* an adlayer of CN on Ni/Si-terminated NiSi(111), 1.16 nm² cell: rev-vdW-DF2 (remark: the surface itself rearranges) work function at a coverage of 8.6 per nm² 7.95 eV, mean Bader charge per adsorbate at 8.6 per nm² -1.07 e, work function at a coverage of 10.4 per nm² 8.36 eV, mean Bader charge per adsorbate at 10.4 per nm² -1.05 e